Computed values

| Crystal | Symmetry | Functional | Remark | Result |
|---|---|---|---|---|
| Sc2InAlC | P4/mmm | hybrid DFT (HSE06) | doubtful: it includes the strain energy of another functional's geometry | formation energy from the elements -0.58 eV per atom |
| N4 Ti1 V1 W2 | Amm2, No. 38 | r2SCAN+SOC | - | theoretical electronic band gap 0.00 eV |